Simulation summary

With r2SCAN + T-matrix and Boltzmann transport, we obtain for a Mg interstitial defect (Mgᵢ) in 4H-silicon carbide (polytype 4H, defect charge +2, defect conc. 1E20/cm3, excl. free-carrier scattering, directional avg.) (remark: this method missed its lab check on dopants that give free carriers; the defect's scattering is probably a little low) a κph at 300 K for a 20 nm phonon-boundary scattering length of 23.6 W/m-K, a κph at 300 K for a 100 nm phonon-boundary scattering length of 53.6 W/m-K and a κph at 300 K for a 1000 nm phonon-boundary scattering length of 125 W/m-K.